| formula | space group | case | theory | average distance from each atom to its closest neighbor [Å] | extent of the slab's atomic coordinates along the surface normal [Å] | minimum nearest-neighbour distance [Å] |
|---|---|---|---|---|---|---|
| Co₄Cu₃ (112̄0) | R3̄m, #166 | 3.7 Å thick | r²SCAN | 2.344 | 2.453 | 2.196 |